Computed values

When the (001) surface of Au5Zn2 (C2/c) (11.0 Å film) is calculated with HSE06 (remark: doubtful: it includes the strain energy of another functional's geometry), the surface energy γ is 0.92 J m-2.
When a neutral H interstitial in La2Au6Al (P-3m1) (27-atom cell) is calculated with r²SCAN, the N(E) within ~0.4 eV of EF is 0.415 states/eV per atom.
We ran r²SCAN on a neutral F vacancy in K3NaP2O6F2 (P-3m1) (42-atom cell, from the pure elements) and found that its formation enthalpy is 5.54 eV.
When the (001) facet of Ir2Ni (Pnma, orthorhombic) (7.9 Å thick) is calculated with LDA (remark: doubtful: it includes the strain energy of another functional's geometry), the surface energy γ is 3.30 J m-2.